* CuSrO$_2$ in Cmcm, -2% biaxial strain parallel to (010): r²SCAN+SOC (remark: doubtful: a missing or small moment may come from starting with too little spin, or none) density of states within about 0.2 eV of the Fermi level 0.171 states/eV per atom
* MoTiN$_2$ in Amm2: HSE06 density of states within about 0.2 eV of the Fermi level 0.113 states/eV per atom
* ZrMoN in P4/nmm: revTPSS density of states within about 0.2 eV of the Fermi level 0.423 states/eV per atom
* AlRu$_2$Si in Fm$\bar{3}$m: LDA density of states within about 0.2 eV of the Fermi level 0.424 states/eV per atom, mean Fermi velocity 6.180 10⁵ m/s
* GaWHfC in P$\bar{3}$m1: PBEsol density of states within about 0.2 eV of the Fermi level 0.345 states/eV per atom, shear modulus (Hill average) 116.2 GPa, Young's modulus (Hill average) 288.2 GPa, elastic constant C11 321.4 GPa, elastic constant C12 109.8 GPa, elastic constant C13 124.5 GPa
* CuRuHfSi$_2$ in I$\bar{4}$m2, +2.25% biaxial strain parallel to (001): SCAN density of states within about 0.2 eV of the Fermi level 0.618 states/eV per atom
* Co$_2$MnGe in Fm$\bar{3}$m, uniaxial ε_[111] = +1.6%, ε$_⊥$ = 0: r²SCAN density of states within about 0.2 eV of the Fermi level 0.335 states/eV per atom, mean Fermi velocity 5.258 10⁵ m/s, spin polarisation near the Fermi level 73.31 %, largest spin moment on one atom 3.272 μB, energy relative to the unstrained cell 3.522 meV/atom, uniaxial stress, positive in tension 5.926 GPa [lab value: unstrained Co2MnGe (Fm-3m): ordered moment 3.61 μB (for Mn, spin moment, neutron scattering)]
* MoNbW$_8$ in P$\bar{1}$, -1.5% biaxial strain parallel to (001): r²SCAN+SOC (remark: doubtful) density of states within about 0.2 eV of the Fermi level 0.403 states/eV per atom
* InZr$_2$N MAX phase, +1.5% biaxial strain parallel to (0001): HSE06 density of states within about 0.2 eV of the Fermi level 0.347 states/eV per atom, energy relative to the unstrained cell 6.056 meV/atom, mean in-plane stress, positive in tension 3.845 GPa
* YSrO$_4$ in Cm: PBEsol (remark: doubtful: a missing or small moment may come from starting with too little spin, or none) density of states within about 0.2 eV of the Fermi level 0.979 states/eV per atom
* In$_2$Ag$_3$Ni in P$\bar{3}$m1: HSE06 density of states within about 0.2 eV of the Fermi level 0.266 states/eV per atom
* Ti3ZnAl3Si2 in P-62m: LDA density of states within about 0.2 eV of the Fermi level 0.614 states/eV per atom
* TiZrGe$_2$ in P2/m: optB88-vdW density of states within about 0.2 eV of the Fermi level 0.441 states/eV per atom, mean Fermi velocity 3.507 10⁵ m/s
* CuAgCaSi$_2$ in I$\bar{4}$m2, under 3 GPa pressure: PBEsol density of states within about 0.2 eV of the Fermi level 0.274 states/eV per atom
* InWHf$_2$ in P4/mmm: optB86b-vdW density of states within about 0.2 eV of the Fermi level 0.523 states/eV per atom, mean Fermi velocity 4.599 10⁵ m/s
* BaSrPdSi in R3m: rev-vdW-DF2 density of states within about 0.2 eV of the Fermi level 0.711 states/eV per atom
* PtNiNb in C2/c, +1.5% biaxial strain parallel to (001): LDA density of states within about 0.2 eV of the Fermi level 0.718 states/eV per atom
* Ni$_2$V$_3$ in I4/mmm, uniaxial [001] strain of +2%: LDA density of states within about 0.2 eV of the Fermi level 0.918 states/eV per atom
* CuLa$_2$Si$_3$ in P$\bar{6}$m2, in the La$_2$AgSi$_3$ lattice: LDA (remark: doubtful) density of states within about 0.2 eV of the Fermi level 0.590 states/eV per atom
* TaSi2C3 in P3m1, +2% uniaxial strain along [0001]: N12 density of states within about 0.2 eV of the Fermi level 0.436 states/eV per atom, energy relative to the unstrained cell 5.611 meV/atom, uniaxial stress, positive in tension 7.950 GPa
* PbAlSc$_3$ in Pm$\bar{3}$m: r²SCAN+rVV10 density of states within about 0.2 eV of the Fermi level 0.360 states/eV per atom
* CuSr in R$\bar{3}$m, uniaxial [0001] strain of -2%: PBEsol+D3(BJ) density of states within about 0.2 eV of the Fermi level 0.564 states/eV per atom, mean Fermi velocity 4.839 10⁵ m/s
* Pd$_2$Ta$_3$ in I4/mmm, +2% biaxial strain parallel to (001): PBEsol density of states within about 0.2 eV of the Fermi level 0.738 states/eV per atom, mean in-plane stress, positive in tension 5.784 GPa
* PdNbTa in P4/nmm: HSE06 density of states within about 0.2 eV of the Fermi level 0.600 states/eV per atom